Simulation summary

## Hf₅Sc₂Ca₃N₁₀ in No. 12
r2SCAN results
volume: 12.3 Å^3/atom

## Zn₂Ag₂Li₂GeSiO₈ in No. 1
HSE06 results
volume: 12.0 Å^3/atom